Simulation summary

triclinic Hf<sub>11</sub>N<sub>12</sub> (space group P-1); r2SCAN+rVV10; total magnetic moment per atom 0.00 μB per atom